DFT results

We ran HSE06 on the Sn_Si defect near the polar-face SiO2/4H-SiC interface (1.2 Å into the amorphous SiO2 from interface 2, the C face, (000-1), of 4H-SiC against SiO2, at a site bonded to 1 C + 3 O) (remark: one site in one model; shallow levels aren't counted; includes a wider rearrangement of the stack; its depth differs with its charge) and found that its equilibrium defect charge at E_F − E_V = 0, referenced to the 4H-SiC valence band is 0.00 e and its stable charge state for E_F at the 4H-SiC conduction band minimum is -2 e.
We ran HSE06 on an oxygen vacancy (V_O) in the vicinity of the β-Ga2O3(-201)/amorphous SiO2 interface (0.9 Å into the β-Ga2O3 from interface 2, total charge +1, reaction: H in the O vacancy → the vacancy + H on a nearby anion) (remark: one path at one site in one model; not checked against measurements) and found that its forward reaction barrier is 1.54 eV.
When the band of the scissor of NH2 bonded to Si (the higher in wavenumber of 2 such; one mode per cell) at the reacting site after the step N-H* + N-Hf(NH2)3* → (N)2Hf(NH2)2* + NH3 (earlier: HfCl4 binds at N-H and loses Cl as HCl, then NH3 replaces the grafted group's Cl with NH2, releasing HCl (three times)) on (0001) surface of β-Si3N4 bearing 6.0 NH2 and 6.0 NH per square nanometer (1.5 nm² cell) is calculated with PBEsol (remark: not checked against measurements; the product may have lower forms; rough, from few k-points), the infrared intensity per cell, sum of the two in-plane polarizations is 130 km/mol.
When the reaction Pt(CH3)3(Cp)* → Pt(CH2)(CH3)2(Cp)* + H* on Si-terminated PtSi(011) (axes b < a < c) precovered with 2.5 H per nm² (1.58 nm² cell) is calculated with rev-vdW-DF2, the breaking C-H bond distance at the TS is 1.21 Å, the abs(ν_imag) at the TS, rigid slab is 202 1/cm, the transition-state net Bader charge of the adsorbate is -0.09 e and the ZPVE correction to the forward barrier height is -0.08 eV.
When a nearest-neighbor Be_i–Mn_Ga pair in alpha-gallium(III) nitride (charge +2, spin 2, about Cs symmetry, nucleus: Ga with 4 N at 1.92 to 1.95 Å, 3.24 Å from the atom with the most spin, mean of 2 alike) is calculated with HSE06, the local spin population from Voronoi analysis is 0.012 electrons, the site-projected net spin of s character (PAW sphere) is 0.003 electrons, the p-orbital spin population in the atom's PAW sphere is 0.006 electrons and the d-projected spin magnetization within the atom's PAW sphere is 0.003 electrons.
We ran r2SCAN with HSE06 band edges on As_i in orthorhombic PZO (remark: a lower state may be missing; the host's gap is unsure) and found that its transition level ε(3+/2+) measured from the VBM is 2.17 eV, its transition level ε(3+/2+) measured down from the CBM is 1.68 eV, its transition level ε(2+/-) measured from the VBM is 2.33 eV, its transition level ε(2+/-) measured down from the CBM is 1.53 eV, its transition level ε(-/3-) measured from the VBM is 2.82 eV and its transition level ε(-/3-) measured down from the CBM is 1.03 eV.
When an O atom (bonded to 4 In; 3.35 Å from the defect) at interstitial H (charge -1; as a hydroxyl; nearest metals In at 2.5 Å, In at 2.6 Å, In at 2.8 Å, In at 2.8 Å and In at 3.0 Å) in amorphous In2O3 is calculated with HSE06 on r2SCAN geometries (remark: such values missed their lab check; a learned potential made the glass; it may ionize in a larger cell; metals trap two of the electrons, and in HSE06 such forms are almost never as stable as charge +1; includes a lasting rearrangement of the glass), the C_Q (e²qQ/h) of ¹⁷O is -2.84 MHz.
We ran r²SCAN on a nearest-neighbor H_i–Zr_Sc pair in bixbyite scandia (charge 0, C1 symmetry, atom: the defect's H, with 1 Zr, 3 Sc and 6 O as neighbours) and found that its on-site force constant along the stiffest axis (all other atoms fixed) is 7.23 eV/Å², its intermediate principal value of the onsite force-constant tensor Φ_ii (all other atoms clamped) is 5.89 eV/Å², its self-force constant along the softest principal axis with the rest of the lattice frozen is 2.56 eV/Å² and its decrease in harmonic zero-point energy on replacing hydrogen with deuterium is 62 meV.
When a neutral S atom on As's site in clean GaAs(111)B-2×2 (1.66 nm² cell) is calculated with r2SCAN+rVV10 (remark: this method missed its lab check; includes a rearrangement of the surface), the layer-5-to-adatom-position segregation energy, negative if favored is -0.01 eV and the segregation energy from the fifth atomic layer to an adatom-bearing site in the top atomic layer (negative if favorable) is -0.59 eV.
We ran LAK on r2SCAN geometries on a Ga atom (bonded to 3 O and 1 H; to 4 O without the defect; 1.70 Å from the defect) at an O vacancy holding one H (charge +1; as H on metal; the missing O was bonded to 3 Ga; nearest metals Ga at 1.7 Å, Ga at 1.9 Å, Ga at 2.8 Å, Ga at 2.9 Å and Ga at 3.2 Å) in amorphous Ga2O3 (remark: such values missed their lab check; a learned potential made the glass) and found that its C_Q(⁷¹Ga) is 28.5 MHz.
We ran ωB97X-D3(BJ) on the product complex of the gas-phase protolysis Rh(EtCp)(CO)2 + N2H4 → Rh(NH2NH)(CO)2 + EtCpH (singlet; EtCpH: 1-ethylcyclopentadiene) and found that its entropy difference ΔS vs. free reactants (298 K, 1 bar) is -153.7 J/(mol K) and its net Hirshfeld charge on the first reactant moiety is 0.01 e.
When (CH3)3CNH2 adsorbed on Mo(110) with a precoverage of 2.9 (CH3)3CN nm⁻² (1.75 nm² cell) is calculated with r2SCAN+rVV10//rev-vdW-DF2 (remark: the same calculation in rev-vdW-DF2 missed its lab check on clean surfaces; the clean surface's cell may differ in width), the change in adsorption energy relative to the clean surface (positive = weaker binding) is 0.93 eV.